DFT results

Calculations on the etch step (*O)SiF3 + HF(g) + HF(g) → *OH + HF(g) + SiF4(g) (HF breaking the last Si-O back bond, with a second HF as the proton's relay; once the site has reacted with 2 HF) on (10-10) α-quartz SiO2 bearing 7.6 vicinal OH groups per nm² (supercell cross-section 1.31 nm²) with rev-vdW-DF2//r²SCAN+rVV10 (remark: r2SCAN+rVV10 missed its lab check on barriers; a higher saddle may lie on the way; the saddle covers only a later part of the step) yield an E_a (from the adsorbed state) of 1.71 eV and a saddle-point energy relative to the separated-reactant asymptote of 0.55 eV.